DFT results

r2SCAN gives SrAg$_2$PbCl$_6$ in R$\bar{3}$, no. 148 a mean electron mass of 0.73 electron masses. PBEsol predicts that AlNbO$_4$ (aluminum orthoniobate) in F$\bar{4}$3m, no. 216 has a mean electron mass of 2.30 electron masses. PBEsol predicts that Cd$_3$Be$_4$S$_6$Se in R3m, no. 160 has a mean electron mass of 0.24 electron masses. r2SCAN gives Sr$_2$HfSe$_4$ in I4/mmm, no. 139 (remark: doubtful) a mean electron mass of 0.23 electron masses. r2SCAN gives MgZn$_2$Sc$_2$O$_6$ in R3m, no. 160 a mean electron mass of 0.78 electron masses. r2SCAN predicts that AgAlSeS in I2$_1$2$_1$2$_1$, no. 24 has a mean electron mass of 0.21 electron masses. PBEsol predicts that LaAuS2 in R-3m has a mean electron mass of 0.72 electron masses. HSE06 gives SnPSe in Immm, no. 71 a mean electron mass of 0.38 electron masses. AM05 gives trirutile zinc tantalate a mean electron mass of 0.92 electron masses. HSE06 predicts that Ga$_2$Al$_2$TeS$_3$Se$_2$ in P1, no. 1 has a mean electron mass of 0.26 electron masses. r2SCAN gives trigonal ordered Ga0.5In0.5AlO3 in P-3m1 a mean electron mass of 0.30 electron masses. optPBE-vdW gives Sc$_3$LuO$_6$ in P3m1, no. 156 a mean electron mass of 1.17 electron masses. r2SCAN predicts that NaHgBiF$_6$ in P3, no. 143 has a mean electron mass of 2.29 electron masses. LDA gives HfPdGe in F$\bar{4}$3m, no. 216 a mean electron mass of 0.64 electron masses. r2SCAN gives Na$_2$PbGeSe$_4$ in Cm, no. 8 a mean electron mass of 0.37 electron masses. rMGGAC predicts that Cs$_2$PbCl$_5$Br in I4mm, no. 107 has a mean electron mass of 0.58 electron masses. PBEsol gives NaAuBaSe2 in P2/c a mean electron mass of 0.47 electron masses. r2SCAN+D3(BJ) gives Na$_2$RbRhCl$_6$ in R3, no. 146 (remark: doubtful) a mean electron mass of 3.74 electron masses. PBEsol gives K$_2$InGaS$_4$ in I$\bar{4}$, no. 82 a mean electron mass of 0.33 electron masses. r2SCAN+D3(BJ) predicts that HfZrGe2O8 in I-4m2 has a mean electron mass of 0.54 electron masses. HISS predicts that HgCd2S2Te in P3m1 has a mean electron mass of 0.11 electron masses. PBEsol predicts that NbV$_3$O$_{10}$ in Pm, no. 6 has a mean electron mass of 2.54 electron masses. r2SCAN predicts that Sr$_2$AuO$_2$I in R$\bar{3}$m, no. 166 has a mean electron mass of 0.61 electron masses. LDA (VWN) gives CsLi$_2$As in R$\bar{3}$m, no. 166 a mean electron mass of 0.18 electron masses.